{"compound": "Cr3Mo3Ge2", "space_group": "R32", "method": "r2SCAN+rVV10", "volume per atom [Å3/atom]": 13.4}
{"compound": "CuLa₂Ni₄Si₃", "space_group": "P-4m2", "method": "SevenNet-0 (machine-learned potential)", "volume per atom [Å3/atom]": 16.2}
{"compound": "monoclinic benzene (C₆H₆)", "system": "-1.5% (001) biaxial strain", "method": "PBEsol+D3(BJ)", "remark": "doubtful", "hole eff. mass (directional harmonic avg.) [m_0]": 2.590}
{"compound": "Au₂MnPd₉", "space_group": "P4/mmm", "method": "vdW-DF-cx", "magnetic moment per atom [μ_B/atom]": 0.43}
{"compound": "Ni2Cu5", "space_group": "R-3m", "method": "EAM (force field)", "C44 [GPa]": 50.56, "Poisson's ratio (Voigt–Reuss–Hill average)": 0.310, "speed of sound (longitudinal, polycrystalline) [km/s]": 4.963, "vt (polycrystal) [km/s]": 2.604, "Debye temperature (elastic) [K]": 383.6}
{"compound": "O₁₂Sc₆W", "space_group": "R-3", "system": "ε = +2% along [1-100], all other strain components zero", "method": "SCAN0", "calculated lowest direct band-gap energy E_dir [eV]": 5.824}
{"compound": "Al₄NiPt₂Rh", "space_group": "Imm2", "method": "DFT (PBEsol)", "B0 [GPa]": 195}
{"compound": "CdHgS₄Zn₂", "space_group": "I-42m", "system": "under uniaxial strain of +1% in the [001] direction", "method": "PET-MAD-S 1.6 (machine-learned potential)", "volume per atom [Å3/atom]": 22.5}
{"compound": "AuPt₃Y₂", "space_group": "P4mm", "method": "r2SCAN meta-GGA", "remark": "without LO-TO splitting", "highest phonon wavenumber at q = 0 (without LO–TO splitting) [1/cm]": 176}
{"compound": "LaMnNP", "space_group": "P4/nmm", "system": "FM", "method": "TM", "DOS within ~0.4 eV of EF [states/eV per atom]": 0.328, "spin polarization ratio near the Fermi energy [%]": -17.75, "maximum local spin moment [μB]": 1.632}
{"compound": "CuGe2O5", "space_group": "P-1", "method": "MACE-MPA-0+D3(BJ) (machine-learned potential)", "Hill shear modulus [GPa]": 69.44, "Young's modulus (Voigt–Reuss–Hill average) [GPa]": 179.2, "Poisson's ratio (Voigt–Reuss–Hill average)": 0.291, "speed of sound (longitudinal, polycrystalline) [km/s]": 6.451, "vt (polycrystal) [km/s]": 3.504, "Debye temperature (elastic) [K]": 529.8}
{"compound": "InMo₆Si", "space_group": "P4/mmm", "method": "PET-OMAD-S (machine-learned potential)", "formation energy from the elements [eV per atom]": 0.15}
{"compound": "CSe₂", "space_group": "P4₂/mnm", "method": "HSE06+D3", "unit-cell edge length a [Å]": 5.822, "unit cell dimension c [Å]": 6.318, "theoretical density [g/cm³]": 2.636, "mean NN distance [Å]": 1.686, "shortest Se–neighbor distance in the first coordination shell [Å]": 1.686, "largest Se–ligand distance in the first coordination shell [Å]": 1.686}
{"compound": "CoPt2Ni9", "space_group": "P4/mmm", "system": "+1.6% uniaxial strain along [100], other dimensions held", "method": "DFT (PBEsol)", "magnetic moment per atom [μ_B/atom]": 0.68}
{"compound": "Sr2NCl", "space_group": "R-3m", "method": "r2SCAN meta-GGA", "remark": "doubtful", "hole eff. mass (directional harmonic avg.) [m_0]": 2.717}
{"compound": "Fe₂In₃", "space_group": "P-3m1", "method": "MACE-MPA-0 (machine-learned potential)", "volume per atom [Å3/atom]": 19.1}
{"compound": "SiHBr3", "space_group": "P63", "method": "r2SCANh", "calculated energy gap [eV]": 6.07}
{"compound": "CoGa₄Sc₅", "space_group": "P4/mmm", "system": "-1% (001) biaxial strain", "method": "DFT (PBEsol)", "volume per atom [Å3/atom]": 17.4}
{"compound": "AlRh₂Ti", "space_group": "P4/mmm", "method": "r2SCAN meta-GGA", "formation energy from the elements [eV per atom]": -1.00}
{"compound": "Bi₂Na₄Zn", "space_group": "R-3m", "method": "PET-MAD-S 1.6+D3(BJ) (machine-learned potential)", "remark": "without LO-TO splitting", "highest phonon wavenumber at q = 0 (without LO–TO splitting) [1/cm]": 268}
{"compound": "Co₃Pt₂W₃", "space_group": "Pmm2", "method": "HSE06 hybrid DFT", "calculated energy gap [eV]": 0.00}
{"compound": "C2Si5", "space_group": "R3m", "method": "PET-OMat-S (machine-learned potential)", "remark": "doubtful: it relaxed to a cell whose proportions differ from the given one's by over 8%", "volume per atom [Å3/atom]": 14.0}
{"compound": "Al₂Co₄CrMn", "space_group": "P4/mmm", "method": "DFT (PBEsol)", "Hill shear modulus [GPa]": 101.5, "Young's modulus (Voigt–Reuss–Hill average) [GPa]": 263.6, "C11 [GPa]": 393.7, "C12 [GPa]": 81.13, "C13 [GPa]": 180.6, "C33 [GPa]": 289.4}
{"compound": "AsSbSeTe2", "space_group": "C2", "system": "at 2 GPa", "method": "DFT (PBEsol)", "largest Se–ligand distance in the first coordination shell [Å]": 2.701, "relative volume change [%]": -6.545}